Calculated properties

tetragonal STO in I4/mcm, tetragonal, Ti monovacancy, charge -3, spin 1/2, about C1 symmetry, nucleus: Sr with 12 O at 2.60 to 3.05 Å, 3.05 Å from the atom with the most spin, mean of 2 alike | HSE06 (remark: this charge is never the stable one; some of the distortion may be the host's own; the isotropic part lacks core polarization) | ⁸⁷Sr Fermi contact constant a 0.82 MHz | axial part (A∥ − A_iso)/2 of the ⁸⁷Sr hyperfine interaction -0.18 MHz